1. As₃Hf₂Sc (C2/m): r²SCAN band centre from the Fermi level (filled shells, As 4p) -3.62 eV
2. Ag₂AuMg₃Sc₂ (P4̄m2): r²SCAN states at the Fermi level per eV per atom of its element (Sc 3d) 1.21, states at the Fermi level per eV per atom of its element (Ag 4d) 0.050, states at the Fermi level per eV per atom of its element (Au 5d) 0.077
3. BiCoO₆RuSr (Pc): HSE calculated least direct gap 2.01 eV
4. CrGa₂Nb₆ (P6̄2m): r²SCAN interband ε2 (3 eV) 20, interband ε2 (5 eV) 12
5. HHoSe (P6̄m2): r²SCAN hole mass (in the ab plane) 0.17 m_e, hole mass (along c) 1.0 m_e
6. BiIn₄S₈Sn (R3m): r2SCAN+rVV10 reflectance (450 nm) 30 %, reflectance (550 nm) 25 %, reflectance (633 nm) 29 %, reflectance (650 nm) 28 %
7. LaPtAuIn (F-43m): r²SCAN unscreened plasma energy of free electrons 6.17 eV, lowest plasmon 12.09 eV, plasmonic quality −ε1/ε2 at 633 nm 1.4, sunlight absorbed by an opaque piece 31 %, daylight through a 10 nm film 52 %, mean interband ε2 from 800 to 2500 nm 33
8. F₇Mg₂Tl₃ (I4/mmm): HSE calculated band gap 4.62 eV
9. Ba₄NiO₃₀Ta₁₀ (C2): r2SCAN+U mean electron effective mass 0.75 electron masses
10. Br₄CsKTl₂ (P2/m): r2SCAN+rVV10 shifted to the HSE06 gap onset of direct absorption at 1 per μm 4.36 eV, calculated onset above band gap 0.58 eV, onset of direct absorption at 10 per μm 4.94 eV, direct absorption at 589 nm 0.00 per μm, efficiency of an ideal solar cell 0.5 μm thick by direct absorption 0.0 %
11. Ni7ZnAs2 (I4/mmm): r²SCAN electrons per atom (filled shells, Ni 3d) 8.9, band centre from the Fermi level (filled shells, Ni 3d) -1.90 eV, electrons per atom (filled shells, Zn 3d) 10, band centre from the Fermi level (filled shells, Zn 3d) -7.03 eV, electrons per atom (filled shells, As 4s) 1.6, band centre from the Fermi level (filled shells, As 4s) -12.73 eV
12. B₁₂H₁₂Sr (P31c): r²SCAN electron density of states mass 1.2 m_e, effective density of conduction states at 300 K 3.3e+19 per cm³, distance to the next conduction band 0.08 eV, hole mass 6.5 m_e, hole density of states mass 16 m_e, effective density of valence states at 300 K 1.7e+21 per cm³
13. Fe₂O₉Sr₃Y (P3̄m1): r2SCAN+U volume 12.6 Å³ per atom
14. AlCa₂Pd₂ (Immm): r²SCAN unscreened plasma energy of free electrons 4.52 eV, least unscreened plasma energy over polarisations 2.74 eV, lowest plasmon 8.67 eV, plasmonic quality −ε1/ε2 at 633 nm 0.79, sunlight absorbed by an opaque piece 34 %, daylight through a 10 nm film 45 %
15. PbNiPdO4 (Imma): r2SCAN+U energy above hull 57 meV/atom, density 7.97 g/cm³, formation energy with spin-orbit coupling -0.943 eV/atom
16. Cs₂CuCmBr₆ (Fm3̄m): r2SCAN+rVV10 shifted to the HSE06 gap onset of direct absorption at 10 per μm 4.47 eV, direct absorption at 589 nm 0.00 per μm, efficiency of an ideal solar cell 0.5 μm thick by direct absorption 0.0 %
17. RbAcHgO3 (P21/m): r²SCAN formation energy -2.05 eV per atom
18. Au₃SrZn₂ (P6/mmm): r²SCAN reflectance (450 nm) 47 %, reflectance (550 nm) 84 %, reflectance (633 nm) 83 %, reflectance (650 nm) 83 %
19. AcNRhSi (P4/nmm): r²SCAN formation energy -1.34 eV per atom
20. Pd₈Sb₂Se (C2/m): r²SCAN electrons per atom (filled shells, Se 4p) 4.3, band centre from the Fermi level (filled shells, Se 4p) -5.46 eV
21. Cs₆O₆U (R3̄): r2SCAN+rVV10 distance to the next valence band 0.00 eV
22. RbPbLaBr6 (P-31c): r2SCAN shifted to the HSE06 gap with spin–orbit coupling refractive index at long wavelengths 1.82, electronic permittivity 3.32, refractive index at 589 nm 1.87, birefringence at long wavelengths 0.038, birefringence at 589 nm 0.045, Abbe number 23
23. KEuP4O12 (P21): r²SCAN bulk modulus 50 GPa
24. O3-NaCrO2 (R-3m): r2SCAN+U shifted to the HSE06 gap refractive index at 589 nm (across c) 2.03, refractive index at 589 nm (along c) 1.87
25. O₁₉Ru₄Sr₇ (C2/m): HSE mean electron effective mass 8.40 electron masses
26. NpRb₃Se₆Y₂ (C2/m): r2SCAN+rVV10 hole mass (along a) 2.8 m_e, hole mass (along b) 29 m_e
27. Fe₃Ni (Cmmm): r²SCAN log moment slope with log volume 0.54, hydrostatic bulk modulus 180 GPa
28. CrPd4PtP (P4/mmm): r²SCAN reflectance (450 nm) 55 %, reflectance (550 nm) 60 %, reflectance (633 nm) 60 %, reflectance (650 nm) 59 %
29. GaTiSbO6 (P42nm): r2SCAN shifted to the HSE06 gap onset of direct absorption at 1 per μm 4.41 eV, calculated onset above band gap 0.98 eV, onset of direct absorption at 10 per μm 4.98 eV, direct absorption at 589 nm 0.00 per μm, efficiency of an ideal solar cell 0.5 μm thick by direct absorption 0.0 %
30. CrF₆Pa (I4/mmm): r2SCAN+U electrons per atom (filled shells, Cr 3d) 4.2, band centre from the valence band top (filled shells, Cr 3d) -2.20 eV, electrons per atom (filled shells, Pa 6d) 1.1, band centre from the valence band top (filled shells, Pa 6d) -7.34 eV, electrons per atom (filled shells, Pa 5f) 1.7, band centre from the valence band top (filled shells, Pa 5f) -2.38 eV
31. AlITe (C2/m): r2SCAN+rVV10 mean Bader charge (Al) 2.05 e, mean Bader charge (Te) -1.31 e, mean Bader charge (I) -0.73 e
32. Au₆Hf₂Pd (C2/m): r²SCAN unscreened plasma energy of free electrons 3.65 eV, least unscreened plasma energy over polarisations 2.90 eV, lowest plasmon 11.58 eV, sunlight absorbed by an opaque piece 45 %, daylight through a 10 nm film 26 %, width of hyperbolic range 0.00 eV